DFT results

- triclinic C₆H₁₆Cu₂N₂O₁₂ [P1̄, triclinic], under 0.5 GPa: HSE06+D3(BJ) (remark: without LO-TO splitting) ω_max(Γ) 3614 cm-1
- Ga2AlAsN2 [C2221]: r2SCAN (remark: without LO-TO splitting) ω_max(Γ) 631 cm-1